Calculated properties

Formula, Symmetry, Theory, Remark, ΔH_f [eV atom⁻¹]
ZnHg₂STe₂, "Cm, #8", PET-OMAD-S+D3(BJ) (machine-learned potential), -, -0.19
CuCo₃Ru, "R3m, #160", DFT (r2SCAN), doubtful: it includes the strain energy of another functional's geometry, 0.16
Cu₂AgPS₄, "Pmn2₁, #31", MS-PBEl, doubtful: it includes the strain energy of another functional's geometry, -0.16
AlIn₆As₆Sb, "R3m, #160", SevenNet-l3i5 (machine-learned potential), -, -0.22
ZrSc₅N₆, "C2/m, #12", hybrid DFT (HSE06), doubtful: it includes the strain energy of another functional's geometry, -2.09
CoLaBC, "Cc, #9", SCAN, doubtful: it includes the strain energy of another functional's geometry, -0.30
InAl₂Sn₃Ba₆, "Cm, #8", DFT (r2SCAN), -, -0.48
Mo₅S₆Se₄, "Cm, #8", r2SCAN+D3(BJ)-ATM, doubtful: it includes the strain energy of another functional's geometry, -0.94
BaSb₂P, "C2/m, #12", DFT (r2SCAN), -, -0.64
ZnNdAsO, "P4/nmm, #129", MACE-MPA-0 (machine-learned potential), -, -1.87
beta-B₃Si, -, GAM, doubtful: it includes the strain energy of another functional's geometry, -0.03
Ga₁₀CuFe₃Ba₂, "Cm, #8", DFT (PBEsol), -, -0.25
HgCd₃Se₂Te₂, "Amm2, #38", DFT (PBEsol), -, -0.39
LaBrI₂, "P2₁/m, #11", r2SCAN+SOC, doubtful: it includes the strain energy of another functional's geometry, -2.10
AlCr₅, "Cmmm, #65", DFT (PBEsol), doubtful, 0.02
Al₃Pd₂Nb, "P4/mmm, #123", MS-PBEl, doubtful: it includes the strain energy of another functional's geometry, -0.77